Compound  Symmetry  System  Functional  Remark  Result  experiment
wurtzite boron arsenide  -  -  DFT (PBE)  -  E_form 0.01 eV/atom  -
beta-quartz silica  -  +4.5% biaxial strain parallel to (0001), zero out-of-plane strain  DFT (PBEsol)  -  conduction-band effective mass 0.50 mₑ  SiO2 (amorphous): electron mass = 0.5 m_e (film, tunnelling effective mass, thermally grown thin oxide, Fowler-Nordheim tunnelling)
CdZnS2  P3m1  -  PBE+D3(BJ)  -  E_form -0.78 eV/atom  -
tin diselenide (SnSe2)  -  free-standing 2D crystal  DFT (PBE)  without LO-TO splitting  highest optical phonon frequency at Γ 253 cm-1  -
cubic potassium niobate  -  +1% (001) biaxial strain  HSE06@PBE  -  calculated band-gap energy 3.36 eV  -
SnRuAs2  R3m, no. 160  -  DFT (PBE)  -  density of states within about 0.2 eV of the Fermi energy 0.601 states/eV per atom; average Fermi velocity 4.738 10⁵ m/s  -
Sn2ZrPtS4Se4  -  sheet, +3% uniaxial strain in its plane, at right angles to a shortest lattice vector  DFT (r2SCAN)  -  resulting in-plane strain in the transverse direction -0.775 %  -
C3GeSi6  R3m, no. 160  -  PET-MAD-S 1.6 (machine-learned potential)  -  C44 84.75 GPa  -